According to r2SCAN molecular dynamics, the recoil ejection of N from the surface of initially clean Mo(100) surface with N at a coverage of 10.1 × 10¹⁴ cm⁻² (kick along the outward normal to the N atom, which has 5 N-Mo bonds to the surface and is outermost, 0.79 nm² cell at 0 K, one trajectory after a recoil of 7.976 eV) has a kinetic energy of N along the surface normal at t = 93.42 fs of 0.13 eV.
At the r2SCAN meta-GGA level, an O atom (bonded to 1 In, 1 Ga and 2 Zn; 3.26 Å from the defect) at an O vacancy (charge 0; the missing O was bonded to 3 Ga; nearest metals Ga at 1.2 Å, Ga at 1.7 Å, Ga at 3.0 Å, Zn at 3.1 Å and Ga at 3.5 Å) in a-InGaZnO (In:Ga:Zn = 1:4:1) (remark: not checked against measurements; a learned potential made the glass; with the core hole its sign may differ) shows an O 1s binding energy shift in the initial-state approximation, relative to the O mean in the pristine film of -0.48 eV and an initial-state oxygen 1s core-electron binding energy minus that of the same atom without the defect of -0.11 eV.
According to r2SCAN-D4/SMD//B3LYP-D4, acid hydrolysis of the Si–N bond in the silicon nitride cluster model Si(OH)₃-NHSiH₃ by H₃O⁺ in aqueous solution (4 further explicit waters, etchant at 1 mol/L, associative path) (remark: this method missed its lab check; the change with temperature is unreliable; ωB97M-V's Si-N barriers are far below those from measured etch rates) has a per-bond log10 TST rate (rate in s⁻¹) for 1 M etchant at T = 80 °C of 6.4 and a per-bond log10 TST rate (rate in s⁻¹) for 1 M etchant at T = 160 °C of 5.7.
At the HSE06 on r2SCAN geometries level, an O atom (bonded to 1 In, 2 Ga and 1 Zn; 3.27 Å from the defect) at an O vacancy holding one H (charge -1; as H on metal; the missing O was bonded to 1 In, 1 Ga and 2 Zn; nearest metals Zn at 1.3 Å, Ga at 1.9 Å, Zn at 1.9 Å, In at 2.6 Å and Ga at 3.2 Å) in amorphous InGaZnO₄ generated with a cooling rate of 3 K/ps (remark: such values missed their lab check; a learned potential made the glass; it may ionize in a larger cell; metals trap two of the electrons, and in HSE06 such forms are almost never as stable as charge +1) shows an electric quadrupole coupling constant C_Q of the O-17 nucleus of -1.75 MHz.
At the PBEsol + Kubo-Greenwood level, randomly distributed substitutional Sb on Ru sites in Ru in P6₃/mmc, no. 194 (12.0 per 100 lattice sites, atoms at rest, averaged over directions) shows a ρ_res of 92.1 μΩ·cm and a residual resistivity per unit defect concentration of 7.7 μΩ cm per % of sites.
According to HSE06 hybrid DFT, a Ru interstitial defect (Ruᵢ) in Si (neutral, 2 unpaired electrons) (remark: from a small supercell, whose images affect the defect strongly) has an isotropic on-site force constant of Ru of 7.0 eV/Å².
At the PBE0-D3(BJ)/SMD//B3LYP-D4 level, the cleavage of the Ge–Si bond by HF in water for the Ge(SiH₃)(OH)₂-SiH₃ cluster model of SiGe (2 further explicit waters, etchant at 1 mol/L, an alternative to the lowest path found, direct path with no adduct) (remark: this method missed its lab check; ωB97M-V's barriers for Ge and SiGe are far above those from measured etch rates) shows a Gibbs free energy barrier at 25 °C (largest rise from the reactants or any preceding minimum) of 158.6 kJ mol⁻¹.
According to DFT (PBEsol), the band of the Hf-O stretch of OH bonded to Hf (mixed with the bend of OH bonded to Hf; the 2nd highest in wavenumber of 3 such; one mode per cell) at the reacting site before the step Hf-O-H* + TiCl4 → Hf-O-TiCl3* + HCl (earlier: HfCl4 binds at O-H and loses Cl as HCl, then H2O replaces the grafted group's Cl with OH, releasing HCl (three times)) on α-cristobalite SiO₂(101) surface with 4.9 single silanol groups per nm² (1.6 nm² cell) (remark: not checked against measurements; less sure, as it couples to atoms that were held; rough, from few k-points) has an infrared intensity per cell, sum of the two in-plane polarizations of 120 km/mol.
According to detailed balance with unit sticking on rev-vdW-DF2, CH₃CHNCH₃ adsorbed on the NiSi (010) facet terminated by nickel and silicon (b axis shortest, c axis longest) (remark: this method missed its lab check on binding energies) has a base-10 logarithm of the desorption rate constant in s⁻¹ at 200 °C of -4.3, a base-10 logarithm of the desorption rate constant in s⁻¹ at 300 °C of -0.3 and a base-10 logarithm of the desorption rate constant in s⁻¹ at 400 °C of 2.4.
According to HSE06 ΔSCF on r2SCAN+rVV10 geometries, a C atom (in C5HF6O2; bonded to O and 2 C; one of 2 alike) of reacted hexafluoroacetylacetone (enol) (split into C5HF6O2 (on Hf) and H (on O)) on F-terminated monoclinic HfO₂(001) (7.6 bridging F/nm²) (coverage 0.95 per nm²) (remark: not checked against measurements; one of several forms of this termination; the surface is metastable, as it has a lower form; other products may be lower; less sure, as electrons probably drifted into a level that the hole pulls down) has a core-level C 1s binding-energy shift (relative to C bonded to O and 2 C in gaseous Hhfac, a mean over 2 such atoms) of -1.04 eV.
At the r2SCAN+rVV10 level, single Ta atom on freestanding monolayer 1H-MoSe₂ with one Mo and three adjacent Se atoms removed from the upper face (at the transition state for passing through) shows a distortion energy of the sheet of 1.40 eV.
According to LAK on r2SCAN geometries, an O atom (bonded to 2 Ga and 1 Zn; 3.45 Å from the defect) at interstitial H (charge -1; as a hydroxyl; nearest metals Zn at 2.4 Å, Zn at 2.5 Å, Ga at 2.6 Å, Ga at 2.7 Å and Zn at 2.7 Å) in non-crystalline Ga-Zn oxide of metal composition Ga:Zn = 1:1 (remark: such values missed their lab check; a learned potential made the glass; metals trap two of the electrons; includes a lasting rearrangement of the glass) has an electric quadrupole coupling constant C_Q of the O-17 nucleus of 3.91 MHz.
According to r2SCAN+rVV10//rev-vdW-DF2, bromine transfer to the surface (MoO₂Br₂* → MoO₂Br* + Br*) on tetragonal MoSi₂(112) with Si termination and an initial Si adatom density of 16.9 nm⁻² (1.24 nm² cell) (remark: the same calculation in rev-vdW-DF2 missed its lab check on clean surfaces' barriers; the layer has a lower arrangement that the search missed; the surface itself rearranges; counts from the reactant's rearranged layer; the top may be too high, as its layer is in a higher form than the reactant's) has a transition-state level on the energy profile, with the gas-phase reactant as zero of -2.87 eV and a change in transition-state energy from the clean surface, with both energies relative to the gas of 0.55 eV.
According to LAK on r2SCAN geometries, N-doped ZnSe (F-43m, 6.9×10²⁰ cm⁻³, 3.12% of Se sites substituted) (periodic array of neutral dopants, at the undoped r2SCAN lattice, no spin-orbit coupling) (remark: the same calculation in HSE06 missed its lab check) has a Burstein–Moss shift ΔEBM (undoped host, rigid bands, same hole concentration) of 0.270 eV, a hole optical mass from rigid-band filling of the pure host to the same carrier concentration of 0.718 m_0 and an unscreened plasmon energy of the undoped host at matched hole density in the rigid-band approximation (RBA) of 1.15 eV.
At the PBEsol ΔSCF on r2SCAN+rVV10 geometries level, a Ru atom (bonded to 10 C, and to Al of the surface) of intact adsorbed RuCp2 on clean amorphous Al₂O₃ (coverage 0.90 per nm²) (remark: its lab check passed, but had no case like this; one small patch, and a learned potential made the glass; its calibration, in a metal, may not carry over; a bond of the surface opens; less sure for a transition metal in a compound) shows a Ru 3d5/2 binding energy (referenced to the vacuum level of the adsorbate-free surface, calibrated to one measured line) of 287.81 eV.
At the PBEsol on HSE06 geometries level, the C–W complex (C_O–W_Hf) in ordered Hf₀.₅Zr₀.₅O₂ in Pc, no. 7 (polar orthorhombic phase, Hf and Zr in alternate (001) planes, charge -1, spin 1/2, on the O site with 1 Hf and 2 Zr at a mean 2.11 Å, about C1 symmetry, nucleus: Zr with 6 O at 2.10 to 2.28 Å and 1 C at 2.15 Å, 3.53 Å from the atom with the most spin) (remark: hardly checked against measurements for such a metal; the isotropic part is numerically unsure by about 3 MHz; the isotropic part lacks core polarization) shows an isotropic ⁹¹Zr HFCC of 5.72 MHz.
At the r2SCAN on r2SCAN+rVV10 geometries level, a surface Mg atom (bonded to 5 O, and to Cl of the adsorbate; 0.1 Å above the adsorbate-free surface's top heavy atom; one of 2 alike) beside the adsorbed product of the step Si2Cl6 → SiCl3* + SiCl3* (SiCl3 = trichlorosilyl) on bare (100) face of MgO (coverage 0.71 per nm²) (remark: the product may have lower forms) shows a Q_Bader of Mg (ground state) of 1.68 e and a QTAIM charge of Mg in the presence of the core hole, including the hole's charge of 2.27 e.
According to LAK on r2SCAN geometries, In2O3 (Ia-3) with Se on 3.12% of the In sites (9.5×10²⁰ cm⁻³) (periodic array of neutral dopants, site beside 6 O, at the undoped r2SCAN lattice, site symmetry 1, no spin-orbit coupling) (remark: not checked against measurements; another form is close in energy, and other methods may prefer it) has a change in energy on doping of the lowest level arising from the conduction band edge splitting of -1.539 eV, a CB-edge spectral weight in the lowest split level of 13 %, a ΔE of the second-lowest split CBM level (doped minus undoped) of 0.166 eV and a spectral weight of the second-lowest level of the split conduction band edge of 81 %.
According to RPBE//rev-vdW-DF2, the splitting of surface-bound MoOCl₄ into adsorbed MoCl₄ and one oxygen adatom on the silicon-terminated (110) face of Mo₃Si precovered with 17.7 molybdenum atoms per square nanometer (1.35 nm² cell) (remark: an adsorbed state may be short-lived; it may split as it lands; the saddle has no imaginary mode on a rigid slab; a reactant or product has no intact minimum) has an energy barrier for the surface reaction from the adsorbed initial state of 0.14 eV.
According to r2SCAN meta-GGA, a Cu dopant on a Si site (Cu_Si) in sinoite (Si₂N₂O) (net spin 2 μB at charge -1 and 1 μB at charge -2) (remark: this method missed its lab check) has a (2-/1-) double acceptor level above the valence band of 2.41 eV and a (2-/1-) double acceptor level below the conduction band of 3.21 eV.
According to r2SCAN meta-GGA, an O atom (bonded to 4 Zn; 3.54 Å from the defect) at an O vacancy holding one H (charge -1; as H on metal; the missing O was bonded to 4 Zn; nearest metals Zn at 1.6 Å, Zn at 1.7 Å, Zn at 1.7 Å, Zn at 2.2 Å and Zn at 3.5 Å) in non-crystalline Ga-Zn oxide of metal composition Ga:Zn = 1:5 (remark: such values missed their lab check; a learned potential made the glass; metals trap two of the electrons, and in HSE06 such forms are almost never as stable as charge +1) has an electric quadrupole coupling constant C_Q of the O-17 nucleus of -3.16 MHz and a quadrupolar asymmetry of 0.53.
At the HSE06 hybrid DFT level, a Re dopant on a Li site (Re_Li) in trigonal LiNbO₃ (with the pure elements as reservoirs) (remark: a hybrid suits this metal reservoir poorly; not checked against measurements) shows a defect formation enthalpy with the Fermi energy at midgap of 1.16 eV, a stable charge state q at midgap EF of 4 e, a ΔEf(q = +5) with the Fermi energy at the VBM of -11.51 eV, a ΔEf(q = +4) with the Fermi energy at the VBM of -9.10 eV, a ΔEf(q = +3) with the Fermi energy at the VBM of -6.50 eV and a ΔEf(q = +2) with the Fermi energy at the VBM of -2.74 eV.
At the DFT (PBEsol) level, ruthenium substituting for Si at the Σ9 (221)[11̄0] symmetric tilt grain boundary in fluorite CoSi₂ (0.79 solute atoms per nm²) (remark: not checked against measurements) shows a segregation energy relative to the equivalent site in bulk CoSi₂ (negative if bound), most stable site of -1.41 eV.
According to PBEsol ΔSCF on r2SCAN geometries, the Cd–O complex (Cd_Ga–O_P) in GaP (charge -2, atom: Ga with 3 P at 2.42 to 2.53 Å, 1 Cd at 2.79 Å and 1 O at 2.90 Å, 2.8 Å from the defect) (remark: such values missed their lab check, which had only other elements; one k-point can split like atoms by about 0.3 eV) has a change in gallium 2p binding energy from its perfect-crystal value of -1.35 eV.